Simulation summary

Calculations on holmium in contact with beryllium telluride (110) with r²SCAN yield an interface energy of -2.17 J m⁻².
Calculations on HfIr3 in contact with germanium (001) with r²SCAN yield an interface energy of 0.62 J m⁻².
Calculations on pentaniobium trisilicide in contact with CdZnTe2 (001) with r²SCAN yield an interface energy of 1.21 J m⁻².
With r²SCAN, we obtain for V5Si3 on Si(110), with segregated Se an interface energy of 1.37 J m⁻².
Calculations on platinum silicide in contact with silicon (110), with Y segregation with r²SCAN yield an interface energy of 0.21 J m⁻².
Calculations on strontium in contact with gallium arsenide (110) with r²SCAN yield an interface energy of -2.38 J m⁻².
Calculations on TaIr in contact with zinc selenide (001) with r²SCAN yield an interface energy of 1.18 J m⁻².
Calculations on iridium in contact with AlGaN2 (000-1) with r²SCAN yield an interface energy of 1.49 J m⁻².